Computed values

When Re substituting for Ti in CaTi2O4 (Cmcm) (1 in 12) is calculated with DFT (PBEsol), the substitution energy is 5.33 eV.